Simulation summary

β-Si$_3$N$_4$, Ge$_{\mathrm{Si}}$, charge -1, spin 1/2, about Cs symmetry, nucleus: N with 2 Si at 1.70 Å and 1 Ge at 1.88 Å, 1.88 Å from the atom with the most spin
functional: HSE06
remark: this charge is never the stable one
smallest-magnitude principal value of the ¹⁴N hyperfine tensor: 18.8 MHz
¹⁴N A-tensor eigenvalue of intermediate magnitude: 19.1 MHz
largest-magnitude principal value of the ¹⁴N hyperfine tensor: 23.0 MHz
core contribution to A$_{iso}$(¹⁴N): -0.73 MHz